Calculated properties

## Pt (space group Fm-3m, no. 225), surface step with line direction [010] on the (100) plane, non-reconstructed (401) vicinal slab, 1 ML step height, 7.8 Å terrace width
LDA on rescaled PBEsol geometries results
remark: such dipoles came out smaller than the few measured ones
step-edge dipole p<sub>step</sub> per unit cell along the step (positive if the work function drops): 0.136 D

## Ni (space group Fm-3m), step along [011] on the (100) surface, unreconstructed, one layer high, from the vicinal (11 -1 1) surface with terraces 13.5 Å wide
r2SCAN+rVV10 on rescaled PBEsol geometries results
remark: such dipoles came out smaller than the few measured ones
step-edge dipole p<sub>step</sub> per unit cell along the step (positive if the work function drops): 0.137 D

## W (space group Im-3m), step along [010] on the (100) surface, unreconstructed, one layer high, from the vicinal (501) surface with terraces 7.9 Å wide
LDA on rescaled PBEsol geometries results
remark: such dipoles came out smaller than the few measured ones
step-edge dipole p<sub>step</sub> per unit cell along the step (positive if the work function drops): 0.061 D

## Co (space group P63/mmc), step along [0001] on the (10-10) surface, unreconstructed, terrace ending in a close pair of planes, one layer high, from the vicinal (6-1-50) surface with terraces 13.5 Å wide, lowest-energy edge termination in PBEsol, whose least coordinated atom is Co with 7 neighbours
DFT (PBEsol) results
remark: such dipoles came out smaller than the few measured ones
step-edge dipole p<sub>step</sub> per unit cell along the step (positive if the work function drops): 0.190 D